DFT results

Compound	System	Theory	Result
gaseous BBr3(CO)⁺	doublet, cation of: tribromo(carbonyl)boron	ωB97X-D3(BJ)	maximum Hirshfeld atomic spin population for Br 0.49; Hirshfeld spin on the bound CO 0.00
gaseous BBr2(SH)⁺	doublet, cation of: dibromo(sulfanyl)borane	ωB97X-D3(BJ)	maximum Hirshfeld atomic spin population for Br 0.27; Hirshfeld spin population on the sulfanyl ligand 0.71
gaseous BBr3(PMe3)⁺	doublet, cation of: tribromo(trimethylphosphine)boron	ωB97X-D3(BJ)	maximum Hirshfeld atomic spin population for Br 0.49; spin population on PMe₃ (Hirshfeld) 0.00
gaseous SiBr3I⁺	doublet, cation of: tribromoiodosilane	ωB97X-D3(BJ)	maximum Hirshfeld atomic spin population for Br 0.30; Hirshfeld spin population on the I atom 0.70
gaseous AlBr3(NHMe2)⁺	doublet, cation of: tribromo(dimethylamine)aluminium	ωB97X-D3(BJ)	maximum Hirshfeld atomic spin population for Br 0.49; Hirshfeld spin population on the dimethylamine ligand 0
gaseous AlBr3(OMe2)⁺	doublet, cation of: tribromo(dimethyl ether)aluminium	ωB97X-D3(BJ)	maximum Hirshfeld atomic spin population for Br 0.50; Hirshfeld spin population on the dimethyl ether ligand 0.00